Computed values

PET-MAD-S 1.6 (machine-learned potential) predicts that trigonal SrMgAl₃Si (P3m1, No. 156) has a transverse speed of sound in a polycrystal of 3.152 km/s and an elastic Debye temperature of 374.8 K.